DFT results

With r2SCAN+rVV10, we obtain for KTaTe2 in #194 a formation energy of -0.7 eV atom⁻¹.

With r2SCAN, we obtain for Pt5Sn2 in #123 a formation energy of -0.4 eV atom⁻¹.

Calculations on bismuth trisulfide (Bi2S3) in #166 with HSE06+D3 yield a formation energy of -0.4 eV atom⁻¹. When Bi2S3 (Pnma) is measured, the formation enthalpy is -34.2 kcal/mol (298 K).

Calculations on Ce2ZrO6 in #11 with r2SCAN yield a formation energy of -3.7 eV atom⁻¹.

With r2SCAN+rVV10, we obtain for Tm11Sb2Te20 in P2/m a formation energy of -1.3 eV atom⁻¹.

With r2SCAN, we obtain for Ta4BSe8 in #160 a formation energy of -0.7 eV atom⁻¹.

With r2SCAN, we obtain for Ti16Os16Ir16Ga15Ge in #121 a formation energy of -0.7 eV atom⁻¹.

With r2SCAN+rVV10, we obtain for AgPb3BiTe5 in #8 a formation energy of -0.3 eV atom⁻¹.

Calculations on ZrCo4Zn in #216 with r2SCAN yield a formation energy of -0.2 eV atom⁻¹.

Calculations on Zr36Au17C17PS in #8 with r2SCAN yield a formation energy of -0.8 eV atom⁻¹.

Calculations on La2MgSiO6 in #148 with r2SCAN yield a formation energy of -3.4 eV atom⁻¹.

Calculations on orthorhombic bismuth triselenide with r2SCAN+rVV10 yield a formation energy of -0.4 eV atom⁻¹. In experiments on Bi2Se3 (R-3m), the formation enthalpy is -140.2 kJ/mol (298 K).